{"formula": "Y6ZnS5", "sg": "C2/m", "xc": "HSE06 hybrid DFT", "calculated energy band gap [eV]": 0.00}
{"formula": "Sr3US7", "sg": "Imm2, orthorhombic", "xc": "r²SCAN+rVV10", "6d orbital population per U atom (occupied states)": 2.4, "5f orbital population per U atom (occupied states)": 2.9, "centre of gravity of the occupied U 5f states with respect to the top of the valence band [eV]": -0.96, "3p orbital population per S atom (occupied states)": 4.7, "centre of gravity of the occupied S 3p states with respect to the top of the valence band [eV]": -3.22}
{"formula": "Rb2PdSe2", "sg": "Immm, orthorhombic", "xc": "HSE06 hybrid DFT", "calculated direct band gap [eV]": 2.48, "calculated energy gap including spin-orbit interaction [eV]": 1.82}
{"formula": "Ca2ZrS4", "sg": "Pbam, orthorhombic", "xc": "r2SCAN meta-GGA", "bulk modulus [GPa]": 63}
{"formula": "ThOs2Ge2", "sg": "I4/mmm", "xc": "r2SCAN meta-GGA", "⟨q_Bader⟩(Th) [e]": 1.91, "⟨q_Bader⟩(Os) [e]": -0.89, "⟨q_Bader⟩(Ge) [e]": -0.06}
{"formula": "Rb2KUSe4", "sg": "P2/m, monoclinic", "xc": "r²SCAN+rVV10", "magnitude of the U spin magnetic moment with spin-orbit coupling [μ_B]": 1.20}
{"formula": "La2MnPt3Sb4", "sg": "P-4m2, tetragonal", "xc": "r2SCAN meta-GGA", "average volume per atom [A^3/atom]": 23.2}
{"formula": "KCdSbCl6", "sg": "P312, trigonal", "xc": "r²SCAN+rVV10", "ab-plane hole mass [m_e]": 9.3, "hole effective mass along c [m_e]": 3.6}
{"formula": "C8H8Br2CdN2S2", "sg": "P-1, triclinic", "xc": "r²SCAN+rVV10", "hole effective mass at 21° from the a axis [m_e]": 4.2, "effective mass of holes at an angle of 16° to [111] [m_e]": 5.3, "effective mass of holes at 13° to the b-axis [m_e]": 21}
{"formula": "C14H7N3O6", "sg": "P2/c", "xc": "r²SCAN+rVV10 shifted to the HSE06 gap", "RI (long-wavelength limit)": 1.84, "electronic dielectric constant": 3.38, "RI at 589 nm": 1.91, "Δn (long-wavelength limit)": 0.315, "double refraction for 589 nm light": 0.351, "Abbe number (νd)": 16}
{"formula": "BaCa2LaRh", "sg": "P4/mmm", "xc": "r2SCAN meta-GGA", "bulk modulus of elasticity [GPa]": 25.5}
{"formula": "Er2OS2", "sg": "P21/c, monoclinic", "xc": "r2SCAN meta-GGA", "average volume per atom [A^3/atom]": 18.6}